We ran r2SCAN on CaMgS₂ (I4₁/amd, No. 141) and found that its rigidity modulus is 46 GPa and its Young's modulus E is 113 GPa.
When Ca4LaAsTe4 (I4/m) is calculated with r²SCAN+rVV10, the rigidity modulus is 30 GPa and the Young's modulus E is 73 GPa.